Formula, System, Theory, Remark, ¹⁴N A-tensor eigenvalue of smallest magnitude [MHz], ¹⁴N A-tensor eigenvalue of intermediate magnitude [MHz], Principal ¹⁴N hyperfine coupling constant of largest magnitude [MHz], Core spin-polarisation contribution to the ¹⁴N Fermi contact term [MHz]
AlN, "Mg-H pair (Mg_Al–H_i), charge -1, spin 1/2, about Cs symmetry, nucleus: N with 4 Al at 1.89 to 1.92 Å, 2.32 Å from the atom with the most spin", DFT-HSE06, this charge is never the stable one, 5.83, 5.89, 14.7, -2.60